According to PET-MAD-S 1.6+D3(BJ) (machine-learned potential), a sheet of In2SeS (space group Cm) (3 layers) has a cleavage energy of 0.50 J/m2. At the PBE level, the Fe5Ni (0 1 0) surface (space group Cmmm, No. 65) (18.1-Å-thick slab) shows a density of states within about 0.2 eV of the Fermi level of 1.013 states/eV per atom, a spin polarisation near the Fermi level of -53.91 % and a largest spin moment on one atom of 2.767 μB. At the r2SCAN level, the Al2GaB3N3P3 (10-10) surface (space group P31m, No. 157) (14.3-Å-thick slab) shows an ionization potential of 5.02 eV. At the r2SCAN level, the neutral H interstitial (H_i) in B2PAs (space group P-4m2, No. 115) (32-atom simulation cell) shows a net spin moment of the cell of 0.999 μB and a largest spin moment on one atom of 0.259 μB. At the PBEsol level, hexagonal Mn3Ga (remark: not the ground state; doubtful: it includes the strain energy of another functional's geometry) shows a formation energy of 0.01 eV/atom. At the WC level, Co3Pt2Cu3 (space group P4mm, No. 99) (remark: doubtful: it includes the strain energy of another functional's geometry) shows a formation energy of -0.04 eV/atom. At the PBE level, the CrMnTe2 (11-20) surface (space group P-3m1, No. 164) (6.3-Å-thick slab) shows a magnetic moment of 1.91 μB/atom. According to PBEsol, LiMg2 (space group P-3m1, No. 164) has a volume of 21.7 Å³/atom. At the LDA level, rock salt thorium mononitride shows a density of states within about 0.4 eV of the Fermi level of 0.441 states/eV per atom. At the r2SCAN level, popovite (Cu5As2O10) (remark: doubtful) shows a largest spin moment on one atom of 0.655 μB, a density of states within about 0.4 eV of the Fermi level of 0.184 states/eV per atom and a spin polarisation near the Fermi level of -13.77 %. According to r²SCAN+rVV10, the (100) surface of Co2NiSi6 (space group I4/mmm) (3.8 Å film) has a density of states within about 0.2 eV of the Fermi level of 0.484 states/eV per atom. According to PBEsol, a neutral Ga-on-Co antisite defect (Ga_Co) in Heusler Co2MnGa (pure-element reservoirs, 32-atom supercell) has a formation energy of 0.82 eV.